DFT results

compound & symmetry & system & theory & result & expt. \\
\hline
AlIn3O6 & R3 & - & LDA & ρ 6.889 g/cm^3; mean distance to the closest neighbouring atom 1.979 Å; cell length a 5.294 Å; lattice constant c 13.93 Å; average nearest-neighbor distance at the 6-coordinate Al site 1.933 Å & - \\
W9Zr & #187 & - & PBEsol & ρ 17.58 g/cm^3; mean distance to the closest neighbouring atom 2.764 Å; cell length a 2.764 Å; lattice constant c 24.92 Å; average nearest-neighbor distance at the 12-coordinate W site 2.853 Å & - \\
SnMgSe2 & #99 & at 4 GPa & rev-vdW-DF2 & ρ 5.403 g/cm^3; mean distance to the closest neighbouring atom 2.713 Å; average nearest-neighbor distance at the 4-coordinate Se site 2.750 Å & - \\
Ni2AsBr & #187 & - & PBEsol & ρ 7.172 g/cm^3; mean distance to the closest neighbouring atom 2.447 Å; cell length a 3.548 Å; lattice constant c 5.783 Å; average nearest-neighbor distance at the 6-coordinate As site 2.380 Å & - \\
PdSi & #198 & - & PBE & ρ 7.680 g/cm^3; mean distance to the closest neighbouring atom 2.580 Å; cell length a 4.882 Å; average nearest-neighbor distance at the 13-coordinate Pd site 2.804 Å & PdSi (Pnma): density = 7.69 g/cm³ \\
Li16Ta2N8O & #148 & - & PBE & ρ 3.795 g/cm^3; mean distance to the closest neighbouring atom 2.010 Å; cell length a 5.980 Å; lattice constant c 25.47 Å; average nearest-neighbor distance at the 4-coordinate Ta site 1.967 Å & - \\
wurtzite AlSb & - & - & PBE & ρ 4.083 g/cm^3; mean distance to the closest neighbouring atom 2.696 Å; cell length a 4.394 Å; lattice constant c 7.234 Å; average nearest-neighbor distance at the 4-coordinate Al site 2.698 Å & AlSb (F-43m): density = 4.26 g/cm³ (300 K) \\
Zn2HgSn & #8 & - & PBEsol & ρ 9.307 g/cm^3; mean distance to the closest neighbouring atom 2.696 Å; cell length a 5.868 Å; b 3.249 Å; lattice constant c 8.684 Å; interaxial angle β in the conventional cell 104.0 deg & - \\